Relaxed structures from a DFT study of the ligand transfer F* + SiHCl(CH3)2 → Cl* + SiHF(CH3)2, which hands Cl to a top Zr atom (originally bonded to 6 F) on β-ZrF4(-111)

They can include metastable forms and reference structures, such as a clean host or a free molecule. Learned potentials proposed many of the starting structures, and made any amorphous part.

A slab (C2ClF108H7SiZr27), relaxed in r2SCAN+rVV10 with the first 40 atoms held:
146
Lattice="12.5928 0 0 -5.6259 14.2797 0 0 0 27.5" pbc="T T F"
F 6.562 5.092 6
F 6.148 13.282 6.017
F -0.37 8.184 6.238
F 1.135 10.67 6.421
F 6.27 8.835 6.526
F -0.159 4.394 6.559
F 0.443 13.901 6.705
F 3.51 0.959 6.776
F 0.489 1.557 6.794
F 4.364 11.042 6.801
F -3.847 11.376 6.829
F 8.179 2.036 6.931
F 2.119 6.652 6.933
F -2.265 6.295 7.135
F 5.268 2.695 7.272
Zr 12.093 0.12 7.498
Zr 0.02 9.569 7.461
F -1.667 10.677 7.642
F 10.385 1.208 7.726
Zr 5.885 4.556 7.659
F 4.163 5.598 7.713
Zr 5.387 9.849 7.846
Zr 4.942 0.502 7.925
Zr -1.109 5.087 8.024
F 9.955 3.728 8.215
F 3.912 8.376 8.154
F -2.123 13.208 8.306
F -4.617 13.315 8.34
F 6.993 10.913 8.529
F 7.528 3.866 8.616
F 1.436 8.527 8.563
Zr -3.421 11.593 8.655
F 5.202 13.104 8.728
Zr 8.681 2.07 8.759
F 0.542 6.084 8.799
Zr 2.582 6.747 8.757
F -1.248 8.412 8.835
F 6.688 1.378 8.873
F 6.454 6.139 8.859
F 0.396 10.797 9.154
F 6.273 8.589 9.332
F -0.282 3.613 9.367
F -3.411 9.604 9.399
F 8.822 0.101 9.476
F -0.18 0.938 9.481
F 4.403 10.832 9.537
F 0.037 13.437 9.504
F 4.03 1.578 9.554
F 4.997 4.003 9.555
F 2.631 4.792 9.673
F -1.963 6.073 9.758
F 4.332 6.816 10.074
F 8.288 7.264 10.131
F 10.351 2.163 10.174
F -1.762 11.539 10.171
F 2.153 12.152 10.175
F 1.715 2.496 10.381
Zr -2.423 7.993 10.407
Zr 4.084 12.688 10.387
F -4.259 12.07 10.62
Zr 6.248 7.133 10.719
F 7.931 2.619 10.819
Zr 3.608 3.175 10.764
F 1.868 7.244 10.807
Zr 0.138 11.914 10.841
Zr -0.323 2.304 10.955
F -0.491 7.904 11.134
F 5.964 12.771 11.13
F 6.801 5.161 11.236
F 0.87 9.927 11.406
F 5.578 2.849 11.607
F 5.678 8.988 11.604
F -0.876 4.248 11.707
F -2.547 9.343 11.84
F 0.312 0.489 11.881
F -0.542 13.711 11.926
F 3.745 14.064 11.909
F 4.02 11.313 11.993
F 9.204 4.308 12.124
F 3.499 4.638 12.141
F -2.561 6.712 12.125
F 3.462 1.726 12.187
F 3.154 8.914 12.187
F 5.05 6.673 12.42
F 7.466 7.376 12.413
F -3.092 13.65 12.371
F 10.872 1.928 12.511
Zr 7.26 3.602 12.493
Zr 1.076 8.187 12.474
F -0.942 11.296 12.499
F 1.47 12.124 12.491
Zr -5.015 12.772 12.533
F 0.885 2.817 12.655
F -0.133 6.492 13.132
F 6.292 11.145 13.129
F -3.767 11.156 13.069
Zr -1.785 5.159 13.298
Zr 4.742 9.719 13.263
F 8.187 2.011 13.425
F 2.311 6.724 13.41
Zr 4.105 0.078 13.617
F -0.703 8.862 13.559
F 5.616 13.571 13.593
F 5.516 4.241 13.657
Zr 9.917 0.711 13.871
F 5.359 1.528 13.908
F 7.775 5.156 13.858
F 1.615 9.661 13.919
Zr 4.06 5.759 14.038
Zr -2.098 10.372 13.99
F 9.107 8.741 14.11
F 6.465 8.888 14.233
F -4.681 13.246 14.345
F 2.925 13.482 14.287
F 2.447 1.25 14.426
F 10.116 3.697 14.369
F 2.695 4.057 14.395
F 4.11 8.151 14.355
F -2.083 12.525 14.38
F 0.306 13.359 14.376
F -0.117 4.402 14.458
Zr 7.787 7.222 14.505
F 3.661 10.945 14.5
Zr 1.604 11.759 14.546
F 9.794 6.364 14.634
F -0.498 1.587 14.663
Zr 1.102 2.76 14.736
F 5.903 6.433 14.848
F -0.207 10.933 14.96
F 9.707 1.108 15.695
F -2.551 10.328 15.819
F 4.205 0.254 15.895
H 7.065 1.265 15.875
F 3.618 5.889 15.863
H 4.453 2.662 16.425
F 7.903 7.431 16.366
F 1.916 11.972 16.395
C 6.699 1.102 16.888
Si 4.879 1.35 16.964
Cl 1.235 2.909 17.075
H 6.98 0.093 17.194
H 7.213 1.807 17.546
H 3.005 0.935 18.497
C 4.092 0.955 18.582
H -1.194 14.267 18.956
H 4.355 1.717 19.32
